{"compound": "BaSr3Au6", "space_group": "Amm2", "method": "LDA", "remark": "doubtful: it includes the strain energy of another functional's geometry", "mixing enthalpy with respect to Cmcm Ba2Au3 and Cmcm Sr2Au3 [meV per atom]": 19.63}
{"compound": "gamma-H4NBr", "system": "two-dimensional (2D) nanosheet, number of layers: 2", "method": "HSE06+D3", "CBM effective mass [mₑ]": 0.44}